Fe2Cu4SiGeS8 [Pm] / r2SCAN+rVV10 / maximum local spin moment 3.302 μB
Zn4S2SeTe [P3m1] / PBEsol (remark: doubtful: the gap is so narrow that the bands may be inverted) / electron band mass 0.11 m₀
SrSn2Te3 [P-3m1] / HSE06 / lowest optical-branch frequency at the BZ center (negative for an imaginary mode) 26.63 cm-1
ZnHOF [R3m], input geometry with Cm symmetry / r2SCAN+D3(BJ)-ATM / ΔE (vs. R3m phase) 0.00 meV/atom
MoLuO4I [C2/m] / PET-MAD-S 1.6 (machine-learned potential) (remark: without LO-TO splitting) / maximum zone-center phonon frequency (no LO-TO splitting) 919 cm-1
NaAsSe2 [R-3m] / LDA / lowest optical-branch frequency at the BZ center (negative for an imaginary mode) 94.15 cm-1
Al3NiPt2 [R3m], +1% biaxial strain in (11-20), no Poisson relaxation / PBEsol / lowest optical-branch frequency at the BZ center (negative for an imaginary mode) 70.03 cm-1
Lu2MgSiO6 [I4/m] / PBEsol / V/N 9.9 A^3/atom